Relaxed structures from a DFT study of a neutral P atom on N's site in H-covered AlN(0001); H on three top atoms in four

They can include metastable forms, forms that only their symmetry keeps from distorting, and reference structures, such as a clean host or a free molecule. Many lattices were held, and may come from another functional. Learned potentials proposed many of the starting structures, and made any amorphous part.

A slab (60 Al, 3 B, 9 F, 18 H, 59 N and 1 P atoms), relaxed in r2SCAN+rVV10 with the first 45 atoms held:
150
Lattice="10.7519 0 0 -5.3759 9.3114 0 0 0 27.5" pbc="T T F"
F 0.502 0.077 6
F 2.504 1.078 6
F 7.746 1.948 6
F 5.878 3.181 6
F 7.88 4.182 6
F 2.37 5.052 6
F 0.502 6.285 6
F 2.504 7.286 6
F -3.006 8.156 6
B 1.792 0 6.457
B 7.168 3.104 6.457
B 1.792 6.208 6.457
H 7.168 0 6.987
H -0.896 1.552 6.987
H 4.48 1.552 6.987
H 1.792 3.104 6.987
H -0.896 4.656 6.987
H 4.48 4.656 6.987
H -3.584 6.208 6.987
H -0.896 7.76 6.987
H 4.48 7.76 6.987
N 1.792 0 7.997
N 7.168 0 7.997
N -0.896 1.552 7.997
N 4.48 1.552 7.997
N 1.792 3.104 7.997
N 7.168 3.104 7.997
N -0.896 4.656 7.997
N 4.48 4.656 7.997
N -3.584 6.208 7.997
N 1.792 6.208 7.997
N -0.896 7.76 7.997
N 4.48 7.76 7.997
Al 3.584 0 8.585
Al 8.96 0 8.585
Al 0.896 1.552 8.585
Al 6.272 1.552 8.585
Al -1.792 3.104 8.585
Al 3.584 3.104 8.585
Al 0.896 4.656 8.585
Al 6.272 4.656 8.585
Al -1.792 6.208 8.585
Al 3.584 6.208 8.585
Al -4.48 7.76 8.585
Al 0.896 7.76 8.585
N 3.591 0 10.472
N 8.959 0 10.462
N 6.266 1.542 10.471
N 0.895 1.558 10.471
N -1.783 3.102 10.469
N 3.583 3.101 10.464
N 0.893 4.648 10.469
N 6.267 4.661 10.472
N -1.788 6.21 10.462
N 3.589 6.208 10.469
N 0.89 7.768 10.471
N 6.269 7.757 10.469
Al 1.795 0.002 11.084
Al -0.891 1.55 11.093
Al 4.479 1.547 11.097
Al 1.789 3.104 11.096
Al 7.17 3.098 11.072
Al -0.894 4.654 11.089
Al 4.475 4.656 11.089
Al -3.583 6.212 11.083
Al 1.787 6.209 11.075
Al -0.895 7.765 11.101
Al 4.48 7.759 11.089
Al 1.791 9.31 11.097
N 1.8 0.003 12.976
N 7.172 0 12.976
N -0.887 1.543 12.97
N 4.476 1.548 12.98
N 1.792 3.107 12.976
N 7.171 3.092 12.958
N -0.896 4.656 12.963
N 4.468 4.652 12.968
N -3.577 6.216 12.953
N 1.78 6.212 12.961
N -0.898 7.767 12.985
N 4.478 7.761 12.964
Al 6.277 4.66 13.537
Al 3.584 0.003 13.616
Al 6.268 1.544 13.589
Al 0.902 1.555 13.598
Al -1.781 3.097 13.57
Al 3.578 3.095 13.594
Al 0.892 4.659 13.592
Al -1.791 6.205 13.583
Al 3.571 6.215 13.57
Al 0.898 7.765 13.599
Al 6.27 7.76 13.577
Al 3.588 9.309 13.598
N -1.773 3.087 15.445
N 6.28 4.667 15.392
N 3.559 6.216 15.445
N 3.588 0.008 15.53
N 6.26 1.543 15.479
N 0.913 1.561 15.481
N 3.582 3.089 15.481
N 0.886 4.662 15.473
N -1.789 6.199 15.457
N 0.895 7.779 15.481
N 6.264 7.758 15.454
N 3.594 9.306 15.476
Al 7.168 3.12 15.994
Al 4.495 4.664 15.993
Al 7.187 0.008 16.128
Al -0.876 1.537 16.09
Al 4.491 1.572 16.125
Al 1.789 3.125 16.127
Al -0.907 4.645 16.091
Al 1.768 6.217 16.09
Al 7.165 6.204 16.067
Al -0.89 7.733 16.091
Al 4.477 7.744 16.091
Al -3.61 9.303 16.09
N 7.208 3.17 17.82
N 4.517 4.724 17.819
N 7.161 6.196 17.926
N 7.255 0.002 18.001
N -0.847 1.523 17.972
N 1.749 3.181 18
N -0.944 4.611 17.987
N 1.742 6.235 17.972
N -0.899 7.674 17.972
N 4.466 7.695 17.987
N -3.657 9.266 17.972
Al 8.944 3.036 18.452
Al 6.266 4.646 18.521
Al 3.533 6.16 18.452
Al -1.947 9.044 18.525
Al -1.843 6.136 18.648
Al 6.236 7.679 18.649
Al 0.935 1.575 18.668
Al 0.81 4.704 18.682
Al 0.897 7.804 18.668
Al 3.669 9.261 18.681
P 4.526 1.631 18.82
Al 6.791 1.631 18.769
Al 3.393 3.593 18.767
H 8.066 2.105 19.849
H 3.166 4.934 19.847
H 6.162 4.467 20.109
H -1.881 6.246 20.233
H -4.396 7.702 20.233
H 1.009 1.579 20.254
H 0.696 4.667 20.262
H 0.864 7.871 20.254
H 3.698 9.144 20.261

A slab (60 Al, 3 B, 9 F, 18 H, 59 N and 1 P atoms), relaxed in r2SCAN+rVV10 with the first 45 atoms held:
150
Lattice="10.7519 0 0 -5.3759 9.3114 0 0 0 27.5" pbc="T T F"
F 0.502 0.077 6
F 2.504 1.078 6
F 7.746 1.948 6
F 5.878 3.181 6
F 7.88 4.182 6
F 2.37 5.052 6
F 0.502 6.285 6
F 2.504 7.286 6
F -3.006 8.156 6
B 1.792 0 6.457
B 7.168 3.104 6.457
B 1.792 6.208 6.457
H 7.168 0 6.987
H -0.896 1.552 6.987
H 4.48 1.552 6.987
H 1.792 3.104 6.987
H -0.896 4.656 6.987
H 4.48 4.656 6.987
H -3.584 6.208 6.987
H -0.896 7.76 6.987
H 4.48 7.76 6.987
N 1.792 0 7.997
N 7.168 0 7.997
N -0.896 1.552 7.997
N 4.48 1.552 7.997
N 1.792 3.104 7.997
N 7.168 3.104 7.997
N -0.896 4.656 7.997
N 4.48 4.656 7.997
N -3.584 6.208 7.997
N 1.792 6.208 7.997
N -0.896 7.76 7.997
N 4.48 7.76 7.997
Al 3.584 0 8.585
Al 8.96 0 8.585
Al 0.896 1.552 8.585
Al 6.272 1.552 8.585
Al -1.792 3.104 8.585
Al 3.584 3.104 8.585
Al 0.896 4.656 8.585
Al 6.272 4.656 8.585
Al -1.792 6.208 8.585
Al 3.584 6.208 8.585
Al -4.48 7.76 8.585
Al 0.896 7.76 8.585
N 3.591 0.001 10.467
N 8.962 0 10.465
N 6.267 1.547 10.471
N 0.893 1.56 10.472
N -1.783 3.104 10.467
N 3.583 3.104 10.466
N 0.893 4.648 10.472
N 6.267 4.66 10.471
N -1.79 6.208 10.464
N 3.591 6.207 10.467
N 0.891 7.764 10.471
N 6.267 7.754 10.471
Al 1.794 0.002 11.076
Al 7.166 0 11.088
Al 4.478 1.549 11.094
Al -0.895 1.557 11.094
Al 1.79 3.104 11.1
Al 7.173 3.104 11.076
Al -0.894 4.651 11.094
Al 4.478 4.659 11.094
Al 1.795 6.206 11.076
Al 7.166 6.207 11.087
Al -0.898 7.766 11.094
Al 4.478 7.753 11.094
N 1.796 0.003 12.964
N 7.169 0 12.961
N -0.896 1.556 12.973
N 4.475 1.551 12.972
N 1.793 3.104 12.983
N 7.18 3.104 12.964
N -0.896 4.652 12.973
N 4.475 4.657 12.973
N -3.582 6.208 12.96
N 1.796 6.205 12.964
N -0.902 7.769 12.974
N 4.474 7.751 12.975
Al 3.578 0.007 13.609
Al 8.96 0.001 13.575
Al 0.895 1.547 13.589
Al 6.272 1.553 13.568
Al -1.785 3.104 13.609
Al 3.589 3.104 13.594
Al 0.894 4.661 13.589
Al 6.272 4.655 13.568
Al -1.792 6.207 13.574
Al 3.578 6.2 13.61
Al -4.478 7.761 13.569
Al 0.898 7.758 13.569
N 8.962 -0.001 15.441
N 6.272 1.555 15.437
N 6.272 4.653 15.437
N -1.79 6.209 15.441
N -4.481 7.762 15.437
N 0.895 7.758 15.438
N 3.575 0.016 15.52
N 0.89 1.541 15.47
N -1.774 3.104 15.52
N 3.597 3.104 15.472
N 0.89 4.667 15.47
N 3.575 6.192 15.52
Al 7.168 0 16.063
Al 9.866 1.513 16.107
Al 4.51 1.579 16.107
Al 1.792 3.104 16.068
Al 7.147 3.104 16.055
Al 4.51 4.629 16.106
Al -0.886 4.695 16.107
Al -3.584 6.208 16.063
Al 1.754 6.22 16.107
Al -0.885 7.742 16.055
Al 4.491 7.778 16.056
Al -3.622 9.3 16.108
N 7.168 0 17.894
N 7.165 3.104 17.925
N -3.584 6.208 17.894
N -0.894 7.757 17.926
N 4.482 7.762 17.926
N 4.576 1.523 18.008
N 9.784 1.485 18.009
N -0.969 4.724 18.008
N 4.575 4.685 18.008
N 1.77 6.305 18.008
N -3.606 9.215 18.009
Al 3.585 0 18.252
Al -1.793 3.104 18.252
Al 3.585 6.208 18.252
P 1.792 3.104 18.381
Al 6.382 1.517 18.66
Al 6.382 4.69 18.659
Al -1.877 6.285 18.659
Al 6.248 7.648 18.66
Al 0.871 7.872 18.659
Al 3.499 9.235 18.659
Al 0.702 1.217 18.902
Al 3.972 3.104 18.9
Al 0.702 4.992 18.902
H 6.584 1.542 20.225
H 6.587 4.663 20.224
H -1.955 6.473 20.224
H 6.126 7.485 20.225
H 0.746 8.034 20.224
H 3.422 9.045 20.224
H 0.49 0.845 20.418
H 4.4 3.104 20.416
H 0.49 5.363 20.418

A slab (60 Al, 3 B, 9 F, 18 H, 59 N and 1 P atoms), relaxed in r2SCAN+rVV10 with the first 45 atoms held:
150
Lattice="10.7519 0 0 -5.3759 9.3114 0 0 0 27.5" pbc="T T F"
F 0.502 0.077 6
F 2.504 1.078 6
F 7.746 1.948 6
F 5.878 3.181 6
F 7.88 4.182 6
F 2.37 5.052 6
F 0.502 6.285 6
F 2.504 7.286 6
F -3.006 8.156 6
B 1.792 0 6.457
B 7.168 3.104 6.457
B 1.792 6.208 6.457
H 7.168 0 6.987
H -0.896 1.552 6.987
H 4.48 1.552 6.987
H 1.792 3.104 6.987
H -0.896 4.656 6.987
H 4.48 4.656 6.987
H -3.584 6.208 6.987
H -0.896 7.76 6.987
H 4.48 7.76 6.987
N 1.792 0 7.997
N 7.168 0 7.997
N -0.896 1.552 7.997
N 4.48 1.552 7.997
N 1.792 3.104 7.997
N 7.168 3.104 7.997
N -0.896 4.656 7.997
N 4.48 4.656 7.997
N -3.584 6.208 7.997
N 1.792 6.208 7.997
N -0.896 7.76 7.997
N 4.48 7.76 7.997
Al 3.584 0 8.585
Al 8.96 0 8.585
Al 0.896 1.552 8.585
Al 6.272 1.552 8.585
Al -1.792 3.104 8.585
Al 3.584 3.104 8.585
Al 0.896 4.656 8.585
Al 6.272 4.656 8.585
Al -1.792 6.208 8.585
Al 3.584 6.208 8.585
Al -4.48 7.76 8.585
Al 0.896 7.76 8.585
N 8.961 0 10.47
N 0.883 1.547 10.465
N 6.282 1.544 10.464
N -1.785 3.104 10.476
N 3.584 3.104 10.476
N 0.883 4.66 10.464
N 6.281 4.664 10.464
N -1.791 6.208 10.469
N 3.586 6.221 10.463
N 0.892 7.764 10.477
N 6.268 7.755 10.478
N -1.79 9.299 10.463
Al 1.793 0.002 11.092
Al 4.496 1.52 11.057
Al 9.851 1.555 11.107
Al 1.756 3.104 11.058
Al 7.17 3.104 11.088
Al -0.9 4.654 11.107
Al 4.496 4.688 11.057
Al -3.583 6.213 11.101
Al 1.793 6.206 11.091
Al -0.894 7.758 11.106
Al 4.482 7.761 11.106
Al 1.793 9.306 11.101
N 4.502 1.511 12.916
N 1.745 3.104 12.915
N 4.502 4.698 12.916
N 1.8 0.014 12.992
N 9.845 1.556 12.993
N 7.159 3.104 12.989
N -0.907 4.652 12.993
N -3.581 6.219 12.981
N 1.8 6.194 12.992
N -0.893 7.757 12.991
N 4.483 7.763 12.991
N 1.795 9.3 12.981
Al 3.584 3.105 13.316
Al 3.593 0.002 13.624
Al 6.27 1.539 13.601
Al 0.89 1.563 13.614
Al 8.948 3.104 13.626
Al 0.889 4.646 13.613
Al 6.269 4.669 13.601
Al -1.795 6.21 13.603
Al 3.593 6.207 13.624
Al 0.902 7.749 13.609
Al -4.474 7.77 13.609
Al 3.581 9.31 13.603
N 0.816 1.529 15.505
N 6.336 1.495 15.486
P 3.565 3.104 15.514
N 8.935 3.104 15.541
N 0.816 4.679 15.505
N 6.336 4.714 15.486
N -1.797 6.213 15.48
N 3.599 6.281 15.538
N 0.906 7.737 15.496
N -4.47 7.782 15.496
N -1.777 9.239 15.538
N 3.579 9.307 15.48
Al 1.777 0.023 16.128
Al 9.808 1.514 16.122
Al 7.111 3.104 16.107
Al -0.944 4.695 16.122
Al 1.778 6.185 16.128
Al -3.55 6.252 16.143
Al -0.871 7.696 16.12
Al 4.505 7.824 16.12
Al 1.826 9.268 16.143
Al 4.637 1.346 16.235
Al 4.637 4.862 16.236
Al 1.509 3.104 16.279
N 1.773 0.009 18.034
N 9.829 1.542 18.024
N 7.121 3.104 17.999
N -0.923 4.666 18.024
N -3.589 6.219 18.001
N 1.773 6.199 18.034
N -0.897 7.729 18.012
N 4.479 7.791 18.013
N 1.787 9.3 18
N 4.507 1.492 18.117
N 1.707 3.104 18.116
N 4.507 4.716 18.118
Al 8.924 3.104 18.287
Al 3.565 6.251 18.377
Al -1.811 9.269 18.377
Al 8.921 -0.001 18.73
Al 3.552 3.104 18.692
Al -1.83 6.209 18.731
Al 6.269 7.742 18.715
Al 0.893 7.777 18.715
Al 0.86 1.546 18.784
Al 6.311 1.524 18.766
Al 0.86 4.662 18.784
Al 6.311 4.684 18.766
H 6.448 1.57 20.337
H 3.576 3.103 20.276
H 6.45 4.638 20.337
H -1.82 6.264 20.309
H 6.252 7.711 20.296
H 0.873 7.808 20.295
H 3.556 9.255 20.308
H 0.809 1.456 20.358
H 0.811 4.752 20.359

A slab (60 Al, 3 B, 9 F, 18 H, 59 N and 1 P atoms), relaxed in r2SCAN+rVV10 with the first 45 atoms held:
150
Lattice="10.7519 0 0 -5.3759 9.3114 0 0 0 27.5" pbc="T T F"
F 0.502 0.077 6
F 2.504 1.078 6
F 7.746 1.948 6
F 5.878 3.181 6
F 7.88 4.182 6
F 2.37 5.052 6
F 0.502 6.285 6
F 2.504 7.286 6
F -3.006 8.156 6
B 1.792 0 6.457
B 7.168 3.104 6.457
B 1.792 6.208 6.457
H 7.168 0 6.987
H -0.896 1.552 6.987
H 4.48 1.552 6.987
H 1.792 3.104 6.987
H -0.896 4.656 6.987
H 4.48 4.656 6.987
H -3.584 6.208 6.987
H -0.896 7.76 6.987
H 4.48 7.76 6.987
N 1.792 0 7.997
N 7.168 0 7.997
N -0.896 1.552 7.997
N 4.48 1.552 7.997
N 1.792 3.104 7.997
N 7.168 3.104 7.997
N -0.896 4.656 7.997
N 4.48 4.656 7.997
N -3.584 6.208 7.997
N 1.792 6.208 7.997
N -0.896 7.76 7.997
N 4.48 7.76 7.997
Al 3.584 0 8.585
Al 8.96 0 8.585
Al 0.896 1.552 8.585
Al 6.272 1.552 8.585
Al -1.792 3.104 8.585
Al 3.584 3.104 8.585
Al 0.896 4.656 8.585
Al 6.272 4.656 8.585
Al -1.792 6.208 8.585
Al 3.584 6.208 8.585
Al -4.48 7.76 8.585
Al 0.896 7.76 8.585
N 3.592 0 10.483
N 8.959 0 10.47
N 6.28 1.547 10.464
N 0.884 1.568 10.464
N -1.784 3.104 10.474
N 3.58 3.115 10.458
N 0.893 4.648 10.476
N 6.268 4.663 10.477
N -1.796 6.197 10.458
N 3.591 6.208 10.474
N 6.26 7.743 10.464
N 0.904 7.764 10.464
Al 1.761 0 11.039
Al 7.165 0 11.105
Al 4.496 1.578 11.062
Al 9.851 1.555 11.104
Al 1.79 3.103 11.105
Al 7.172 3.108 11.086
Al -0.893 4.649 11.104
Al 4.482 4.663 11.104
Al -3.585 6.209 11.105
Al 1.796 6.204 11.086
Al -0.88 7.734 11.062
Al 4.476 7.757 11.104
N 1.751 0 12.911
N 4.498 1.588 12.924
N -0.878 7.725 12.924
N 7.153 0 12.992
N 9.845 1.551 12.987
N 1.8 3.091 12.992
N 7.171 3.113 12.977
N -0.892 4.65 12.987
N 4.484 4.663 12.987
N -3.576 6.221 12.991
N 1.795 6.2 12.978
N 4.469 7.762 12.987
Al 3.58 0 13.322
Al 8.945 0 13.609
Al 0.889 1.543 13.609
Al 6.269 1.564 13.609
Al 3.593 3.107 13.614
Al 8.958 3.104 13.608
Al 0.903 4.646 13.605
Al 6.279 4.666 13.605
Al -1.783 6.206 13.614
Al 3.582 6.208 13.608
Al 0.893 7.748 13.609
Al 6.265 7.769 13.609
N 8.931 0.001 15.49
N 0.82 1.576 15.495
N 6.329 1.606 15.495
N 8.958 3.105 15.507
N 3.6 3.182 15.498
N 0.909 4.633 15.488
N 6.285 4.679 15.488
N -1.776 6.131 15.498
N 3.583 6.208 15.507
N 0.953 7.706 15.495
N 6.196 7.737 15.495
P 3.583 0.001 15.557
Al 9.808 1.545 16.112
Al 7.183 3.15 16.114
Al -0.866 4.619 16.113
Al 4.51 4.694 16.113
Al 1.808 6.163 16.114
Al 4.432 7.768 16.113
Al 7.143 0.001 16.151
Al 1.803 3.084 16.152
Al -3.574 6.229 16.152
Al 1.481 0.001 16.255
Al 4.634 1.821 16.255
Al -0.742 7.491 16.255
N 7.149 0.001 18.01
N 9.843 1.543 18.006
N 1.799 3.09 18.011
N 7.165 3.119 18.007
N -0.883 4.651 18.007
N 4.493 4.662 18.007
N -3.577 6.223 18.011
N 1.789 6.194 18.007
N 4.467 7.77 18.007
N 1.717 0.001 18.12
Al 3.583 0.001 18.114
N 4.516 1.616 18.119
N -0.86 7.697 18.12
Al -1.793 3.104 18.331
Al 3.583 6.209 18.331
Al 8.927 0.001 18.712
Al 0.91 4.63 18.713
Al 6.286 4.684 18.714
Al 6.314 1.547 18.772
Al 0.877 1.593 18.772
Al 3.557 3.139 18.771
Al -1.82 6.173 18.771
Al 6.254 7.72 18.772
Al 0.938 7.766 18.772
H 8.988 0 20.289
H 6.442 1.568 20.345
H 0.791 1.693 20.345
H 3.513 3.261 20.344
H 6.256 4.631 20.29
H 0.881 4.683 20.291
H -1.865 6.05 20.344
H 6.172 7.619 20.345
H 1.067 7.745 20.344

A slab (60 Al, 3 B, 9 F, 18 H, 59 N and 1 P atoms), relaxed in r2SCAN+rVV10 with the first 45 atoms held:
150
Lattice="10.7519 0 0 -5.3759 9.3114 0 0 0 27.5" pbc="T T F"
F 0.502 0.077 6
F 2.504 1.078 6
F 7.746 1.948 6
F 5.878 3.181 6
F 7.88 4.182 6
F 2.37 5.052 6
F 0.502 6.285 6
F 2.504 7.286 6
F -3.006 8.156 6
B 1.792 0 6.457
B 7.168 3.104 6.457
B 1.792 6.208 6.457
H 7.168 0 6.987
H -0.896 1.552 6.987
H 4.48 1.552 6.987
H 1.792 3.104 6.987
H -0.896 4.656 6.987
H 4.48 4.656 6.987
H -3.584 6.208 6.987
H -0.896 7.76 6.987
H 4.48 7.76 6.987
N 1.792 0 7.997
N 7.168 0 7.997
N -0.896 1.552 7.997
N 4.48 1.552 7.997
N 1.792 3.104 7.997
N 7.168 3.104 7.997
N -0.896 4.656 7.997
N 4.48 4.656 7.997
N -3.584 6.208 7.997
N 1.792 6.208 7.997
N -0.896 7.76 7.997
N 4.48 7.76 7.997
Al 3.584 0 8.585
Al 8.96 0 8.585
Al 0.896 1.552 8.585
Al 6.272 1.552 8.585
Al -1.792 3.104 8.585
Al 3.584 3.104 8.585
Al 0.896 4.656 8.585
Al 6.272 4.656 8.585
Al -1.792 6.208 8.585
Al 3.584 6.208 8.585
Al -4.48 7.76 8.585
Al 0.896 7.76 8.585
N 6.305 1.545 10.437
N 3.568 3.135 10.431
N -1.802 9.278 10.436
N 8.97 0.002 10.472
N 0.905 1.556 10.491
N -1.775 3.101 10.477
N 0.891 4.658 10.479
N 6.263 4.651 10.489
N -1.797 6.202 10.473
N 3.586 6.214 10.477
N 6.267 7.745 10.48
N 0.886 7.775 10.491
Al 4.48 1.548 10.878
Al 7.177 0.003 11.113
Al -0.886 1.555 11.114
Al 1.789 3.114 11.113
Al 7.181 3.1 11.098
Al -0.895 4.653 11.104
Al 4.473 4.666 11.117
Al 1.79 6.215 11.095
Al 7.162 6.2 11.111
Al -0.904 7.756 11.12
Al 4.481 7.757 11.104
Al -3.583 9.3 11.102
N -0.876 1.555 13.007
N 7.252 3.133 12.999
N 1.728 3.16 13.001
N -0.897 4.654 12.99
N 4.464 4.742 13.009
N 1.786 6.227 12.998
N 7.158 6.188 13
N -0.914 7.679 13.015
N 4.478 7.758 12.99
N -3.643 9.256 13.005
N 1.875 9.283 13.001
P 4.474 1.544 13.061
Al 0.92 1.554 13.623
Al -1.736 3.117 13.638
Al 6.264 4.637 13.624
Al 0.86 4.7 13.621
Al -1.812 6.152 13.625
Al 3.566 6.263 13.639
Al 6.235 7.715 13.621
Al 0.889 7.779 13.623
Al 3.64 9.301 13.626
Al 6.554 1.552 13.725
Al 3.442 3.348 13.729
Al -1.936 9.065 13.765
N 8.976 0.001 15.509
N 0.905 1.557 15.509
N -1.776 3.109 15.55
N 0.89 4.67 15.506
N 6.271 4.651 15.511
N -1.797 6.194 15.509
N 3.582 6.224 15.55
N 6.264 7.748 15.506
N 0.898 7.769 15.509
N 6.345 1.555 15.574
N 3.551 3.168 15.577
N -1.825 9.255 15.649
Al -0.877 1.535 16.137
Al 4.501 1.587 16.062
Al -0.879 4.678 16.146
Al 1.769 6.214 16.138
Al 4.493 7.784 16.146
Al 1.769 3.117 16.194
Al 7.165 3.125 16.168
Al 4.502 4.664 16.168
Al 7.167 6.205 16.167
Al -0.867 7.698 16.168
Al -3.651 9.305 16.168
Al 1.816 9.298 16.193
N -0.89 1.546 18.029
N 4.493 1.573 17.969
N 1.78 3.106 18.041
N -0.884 4.669 18.037
N -3.579 6.215 18.022
N 1.784 6.209 18.029
N 4.488 7.776 18.036
N 1.801 9.302 18.04
N 1.765 0.005 18.051
N 7.17 3.12 18.054
N 4.495 4.665 18.054
N -0.877 7.739 18.051
Al 3.589 0.007 18.223
Al -1.781 3.108 18.336
Al 3.583 6.219 18.336
Al 8.944 0.006 18.748
Al 6.272 1.535 18.713
Al 3.571 3.095 18.712
Al 0.911 4.645 18.749
Al 0.901 1.575 18.76
Al 6.291 4.688 18.76
Al -1.812 6.208 18.751
Al -4.468 7.742 18.751
Al 0.914 7.775 18.759
H 8.974 0.017 20.327
H 6.229 1.533 20.292
H 0.854 1.576 20.338
H 3.591 3.055 20.291
H 0.905 4.676 20.328
H 6.293 4.687 20.338
H -1.817 6.18 20.329
H 0.938 7.739 20.337
H 6.264 7.724 20.33

A slab (60 Al, 3 B, 9 F, 18 H, 59 N and 1 P atoms), relaxed in r2SCAN+rVV10 with the first 45 atoms held:
150
Lattice="10.7519 0 0 -5.3759 9.3114 0 0 0 27.5" pbc="T T F"
F 0.502 0.077 6
F 2.504 1.078 6
F 7.746 1.948 6
F 5.878 3.181 6
F 7.88 4.182 6
F 2.37 5.052 6
F 0.502 6.285 6
F 2.504 7.286 6
F -3.006 8.156 6
B 1.792 0 6.457
B 7.168 3.104 6.457
B 1.792 6.208 6.457
H 7.168 0 6.987
H -0.896 1.552 6.987
H 4.48 1.552 6.987
H 1.792 3.104 6.987
H -0.896 4.656 6.987
H 4.48 4.656 6.987
H -3.584 6.208 6.987
H -0.896 7.76 6.987
H 4.48 7.76 6.987
N 1.792 0 7.997
N 7.168 0 7.997
N -0.896 1.552 7.997
N 4.48 1.552 7.997
N 1.792 3.104 7.997
N 7.168 3.104 7.997
N -0.896 4.656 7.997
N 4.48 4.656 7.997
N -3.584 6.208 7.997
N 1.792 6.208 7.997
N -0.896 7.76 7.997
N 4.48 7.76 7.997
Al 3.584 0 8.585
Al 8.96 0 8.585
Al 0.896 1.552 8.585
Al 6.272 1.552 8.585
Al -1.792 3.104 8.585
Al 3.584 3.104 8.585
Al 0.896 4.656 8.585
Al 6.272 4.656 8.585
Al -1.792 6.208 8.585
Al 3.584 6.208 8.585
Al -4.48 7.76 8.585
Al 0.896 7.76 8.585
N 0.871 1.526 10.436
N 3.621 3.104 10.43
N 0.872 4.682 10.436
N 3.585 0.011 10.489
N 6.275 1.549 10.48
N -1.774 3.104 10.489
N 6.275 4.659 10.48
N -1.794 6.217 10.473
N 3.585 6.198 10.489
N 6.26 7.748 10.48
N 0.884 7.772 10.48
N 3.582 9.303 10.473
Al 1.789 3.104 10.873
Al 7.165 0 11.101
Al 9.853 1.545 11.118
Al 4.489 1.554 11.118
Al 7.178 3.104 11.096
Al -0.898 4.664 11.118
Al 4.489 4.655 11.118
Al 1.784 6.215 11.1
Al 7.165 6.208 11.102
Al 4.474 7.749 11.115
Al -0.901 7.771 11.115
Al -3.592 9.305 11.1
N 7.169 0.001 12.984
N 4.557 1.523 13.012
N 9.789 1.5 13.011
P 1.794 3.105 13.049
N 7.193 3.105 13
N -0.963 4.71 13.011
N 4.557 4.687 13.012
N -3.583 6.209 12.984
N 1.78 6.292 13.002
N 4.466 7.739 13.01
N -0.91 7.782 13.01
N -3.597 9.229 13.002
Al 3.571 0.021 13.643
Al 6.33 1.541 13.622
Al -1.772 3.105 13.642
Al 6.33 4.669 13.623
Al 3.571 6.189 13.643
Al -1.832 6.251 13.627
Al 6.256 7.706 13.622
Al 0.88 7.815 13.623
Al 3.543 9.27 13.627
Al 0.758 1.312 13.731
Al 3.862 3.105 13.737
Al 0.758 4.898 13.732
N 6.288 1.55 15.509
N 6.288 4.66 15.509
N -1.803 6.221 15.511
N 6.267 7.746 15.508
N 0.891 7.776 15.509
N 3.573 9.301 15.511
N 3.578 0.01 15.558
N 0.863 1.496 15.585
N -1.783 3.105 15.558
N 3.65 3.105 15.588
N 0.863 4.715 15.585
N 3.578 6.201 15.559
Al 1.792 3.106 16.12
Al 7.149 3.105 16.135
Al -0.887 7.745 16.134
Al 4.489 7.777 16.134
Al 7.168 0.002 16.172
Al 9.841 1.519 16.172
Al 4.518 1.558 16.172
Al -0.911 4.692 16.172
Al 4.518 4.653 16.173
Al -3.584 6.209 16.172
Al 1.768 6.24 16.173
Al -3.607 9.283 16.173
N 7.168 0.002 18.026
N 1.792 3.106 17.991
N 7.151 3.106 18.026
N -3.585 6.21 18.025
N -0.888 7.747 18.026
N 4.488 7.776 18.025
N 4.495 1.548 18.061
N 9.844 1.543 18.061
N -0.908 4.668 18.061
N 4.495 4.663 18.062
N 1.788 6.225 18.061
N -3.588 9.298 18.061
Al 8.948 3.106 18.344
Al 3.59 6.22 18.344
Al -1.787 9.303 18.344
Al 0.91 1.578 18.726
Al 3.556 3.106 18.726
Al 0.909 4.634 18.727
Al -1.819 6.218 18.749
Al 6.277 7.735 18.75
Al 3.558 9.304 18.749
Al 6.292 1.536 18.75
Al 6.293 4.676 18.75
Al 0.901 7.789 18.75
H 0.911 1.58 20.307
H 6.333 1.563 20.329
H 3.553 3.105 20.306
H 0.912 4.631 20.307
H 6.335 4.649 20.329
H -1.816 6.268 20.328
H 6.233 7.712 20.329
H 0.855 7.811 20.329
H 3.562 9.254 20.328
